DFT results

crystal & symmetry & functional & remark & result \\
\hline
monoclinic TlSbP$_2$S$_6$ & No. 4 & r²SCAN and r²SCAN+rVV10 & signs depend on the cell's orientation & Pockels coefficient (r22) -9.85 pm/V; Pockels coefficient (r61) -5.28 pm/V; Pockels coefficient (r12) -4.43 pm/V; Pockels coefficient (r52) 2.83 pm/V; Pockels coefficient (r41) 2.45 pm/V; Pockels coefficient (r63) 1.95 pm/V \\
Li4Pr3Ge4 & Immm & r²SCAN & - & resistivity at 300 K (a) 28 μΩ cm; resistivity at 300 K (b) 60 μΩ cm; resistivity at 300 K (c) 54 μΩ cm \\
Ruddlesden–Popper Nd$_2$Ti$_2$O$_5$S$_2$ & - & r²SCAN & - & mean longitudinal polar phonon 62 meV \\
monoclinic LaNb$_3$O$_9$ & No. 5 & r²SCAN & - & refractive indices for light polarised (along b) 2.266; refractive indices for light polarised (at θ = 20° from z and φ = 0° from x) 2.294; refractive indices for light polarised (at θ = 70° from z and φ = 180° from x) 2.323 \\